DFT results

## TaHfN₃ (No. 62)
r²SCAN results
E_form: -1.5 eV/atom

## CdHg₂Te₂S (No. 36)
r2SCAN+rVV10 results
bulk modulus K: 48 GPa